Computed values

formula; symmetry; case; method; remark; result
ZrGeO4; I41/a; -1.6% biaxial strain in the (100) plane; DFT-PBEsol; -; calculated min. direct gap 4.019 eV
WNiO₄; P2/c; -1.5% biaxial strain parallel to (100); BLYP+U; not the ground state; magnetization M 0.3 μ_B/atom
LiK2BiCl6; R3; -; HISS; without LO-TO splitting; top zone-centre optical mode 273 cm^-1
WAlLaO₆; P312; -; DFT-r2SCAN; -; calculated min. direct gap 3.539 eV
Ba₃Se₂Te; P3̄m1; lattice fixed to that of Sr₃Se₂Te; DFT-PBEsol; -; calculated band gap 1.1 eV
Be₂Li₃NaS₄; Cm; -; HISS; -; calculated band gap 5.6 eV
WTiS₂Te₂; P6̄m2; -; rVV10; -; calculated band gap 0.0 eV
TiZr₂C; P6̄m2; -; r2SCAN+SOC; -; volume per atom 17 A^3/atom